Crystal & Space group & Case & Theory & Calculated band gap [eV] \\
\hline
InGaAl₂P₄ & #38 & - & HSEsol & 2.05 \\
Cd2Sc3InO8 & R-3m & -3.6% biaxial strain in the (0001) plane & HSE06 & 4.05 \\
YScIn₂N₄ & #99 & -3% uniaxial strain parallel to [001] & Hartree-Fock & 8.46 \\
LuPt & Cmcm & on the lattice of YPt & HSE06 & 0.00 \\